Simulation summary

formula; symmetry; functional; change of the mean refractive index with pressure [10⁻³ per GPa]; largest stress-optic coefficient [per TPa]; largest acousto-optic figure of merit for longitudinal sound [10⁻¹⁵ s³/kg]; largest Brillouin figure n⁷p²/ρv [10⁻⁹ m² s/kg]
Tl2HgO2; C2/m; r2SCAN+rVV10; 91.15; 41.73; 538.8; 4273